Computed values

| crystal | space group | case | method | remark | result |
|---|---|---|---|---|---|
| NaCl-type magnesium selenide | - | Ti$_\text{Mg}$, sublattice concentration 1/16 | SOGGA | doubtful: the moment doesn't fit the electron count, so bands are partly filled on this k-mesh | total spin magnetic moment of the cell 1.86 Bohr magnetons; largest on-site spin moment 1.352 Bohr magnetons |
| Ruddlesden–Popper Sr3Ti2O7 | I4/mmm | K substituting for Sr (12-fold site), 1 in 6 | DFT-PBEsol | - | total spin magnetic moment of the cell 0.992 Bohr magnetons; largest on-site spin moment 0.148 Bohr magnetons |
| Cs$_{2}$SrMgBi$_{2}$ | P$\bar{4}$m2, #115 | neutral Sr$_\text{Cs}$, 24-atom simulation cell | AM05 | doubtful | total spin magnetic moment of the cell 0.110 Bohr magnetons; largest on-site spin moment 0.006 Bohr magnetons |
| orthorhombic beryllium silicon nitride | - | neutral V$_\text{N}$ (site 2 of 2), 32-atom simulation cell | DFT-PBEsol | - | total spin magnetic moment of the cell 0.999 Bohr magnetons; largest on-site spin moment 0.157 Bohr magnetons |
| NaAlSe$_{2}$ | C2/c, #15 | Sb$_\text{Se}$, sublattice concentration 1/16 | PBEsol+D3(BJ) | - | total spin magnetic moment of the cell 1 Bohr magnetons; largest on-site spin moment 0.251 Bohr magnetons |
| Mg$_{2}$CdZnTe$_{4}$ | I$\bar{4}$2m, #121 | Sb$_\text{Cd}$, sublattice concentration 1/4 | B3PW91 | doubtful | total spin magnetic moment of the cell 1 Bohr magnetons |
| Sr$_{2}$CoNbO$_{6}$ | Fm$\bar{3}$m, #225 | La$_\text{Sr}$, sublattice concentration 1/8 | BLYP | - | total spin magnetic moment of the cell 1 Bohr magnetons; largest on-site spin moment 0.258 Bohr magnetons |
| MnNiSe$_{2}$O$_{8}$ | P$\bar{3}$m1, #164 | neutral Mn$_\text{Se}$, 36-atom simulation cell | SCAN+rVV10 | not the ground state | total spin magnetic moment of the cell 22 Bohr magnetons; largest on-site spin moment 4.546 Bohr magnetons |
| ZrNbO4F | P2221 | La substituting for Zr, 1 in 4 | DFT (r2SCAN) | - | total spin magnetic moment of the cell 1 Bohr magnetons; largest on-site spin moment 0.130 Bohr magnetons |
| Ga$_{3}$BP$_{4}$ | P$\bar{4}$m2, #115 | Cd$_\text{Ga}$ (site 2 of 2), sublattice concentration 1/12 | optB88-vdW | doubtful | total spin magnetic moment of the cell 0.257 Bohr magnetons; largest on-site spin moment 0.024 Bohr magnetons |
| GaAl5P2As4 | P3m1 | neutral Al-on-P antisite (next to 4 Al), 48-atom cell | DFT (r2SCAN) | doubtful | total spin magnetic moment of the cell 0.222 Bohr magnetons; largest on-site spin moment 0.038 Bohr magnetons |
| BiAlO$_{3}$ | P4mm, #99 | Ge$_\text{Bi}$, sublattice concentration 1/8 | DFT-PBEsol | doubtful: the cell isn't fully relaxed | total spin magnetic moment of the cell 0.926 Bohr magnetons; largest on-site spin moment 0.178 Bohr magnetons |
| ordered Mg$_{0.375}$Zn$_{0.625}$O | Fmm2, #42 | Au$_\text{Mg}$ (site 2 of 2), sublattice concentration 1/6 | r2SCAN+D3(BJ) | - | total spin magnetic moment of the cell 1 Bohr magnetons; largest on-site spin moment 0.453 Bohr magnetons |
| C2NH8Br | P21/m | Se substituting for Br, 1 in 4 | MVS | - | total spin magnetic moment of the cell 1.002 Bohr magnetons; largest on-site spin moment 0.527 Bohr magnetons |
| potassium manganese trichloride (KMnCl$_{3}$) | P$\bar{1}$, #2 | Fe$_\text{Mn}$, sublattice concentration 1/6 | r2SCAN+rVV10 | - | total spin magnetic moment of the cell 1 Bohr magnetons; largest on-site spin moment 4.391 Bohr magnetons |
| tetragonal silver indium disulfide | - | Ir$_\text{Ag}$, sublattice concentration 1/8 | PBEsol+SOC | doubtful: the moment doesn't fit the electron count, so bands are partly filled on this k-mesh | total spin magnetic moment of the cell 1.012 Bohr magnetons; largest on-site spin moment 0.511 Bohr magnetons; maximum magnitude of the site-projected orbital moment 0.198 Bohr magnetons |
| YScTa2O8 | C2 | P substituting for O (site 4 of 4), 1 in 16 | DFT (r2SCAN) | - | total spin magnetic moment of the cell 0.999 Bohr magnetons; largest on-site spin moment 0.340 Bohr magnetons |
| pyrite-type tin(IV) oxide | - | Ir$_\text{Sn}$, sublattice concentration 1/8 | DFT-PBEsol | - | total spin magnetic moment of the cell 1.031 Bohr magnetons; largest on-site spin moment 0.612 Bohr magnetons |
| CaOBr | C2/m, #12 | neutral V$_\text{Ca}$, 24-atom simulation cell | r2SCAN+D3(BJ) | - | total spin magnetic moment of the cell 2 Bohr magnetons; largest on-site spin moment 0.282 Bohr magnetons |
| SrBi$_{2}$O$_{6}$ | P$\bar{3}$1m, #162 | Hf$_\text{Bi}$, sublattice concentration 1/6 | DFT-PBEsol | - | total spin magnetic moment of the cell 1 Bohr magnetons; largest on-site spin moment 0.107 Bohr magnetons |
| lithium hexafluorohafnate (Li$_{2}$HfF$_{6}$) | P$\bar{3}$1m, #162 | neutral H$_\text{i}$, 27-atom simulation cell | DFT-PBEsol | - | total spin magnetic moment of the cell 1 Bohr magnetons |
| K$_{2}$As$_{3}$ | Fmmm, #69 | neutral V$_\text{As}$ (site 1 of 2), 30-atom simulation cell | r2SCAN+D4 | - | total spin magnetic moment of the cell 1 Bohr magnetons; largest on-site spin moment 0.155 Bohr magnetons |
| MgLa2TiO6 | P21/c | C substituting for O (site 3 of 3), 1 in 24 | r2SCAN+D3(BJ) | - | total spin magnetic moment of the cell 2 Bohr magnetons; largest on-site spin moment 1.088 Bohr magnetons |
| Ga$_{3}$AlP$_{3}$As | Pmm2, #25 | neutral V$_\text{As}$, 32-atom simulation cell | DFT-PBEsol | doubtful: the moment doesn't fit the electron count, so bands are partly filled on this k-mesh | total spin magnetic moment of the cell 0.703 Bohr magnetons; largest on-site spin moment 0.062 Bohr magnetons |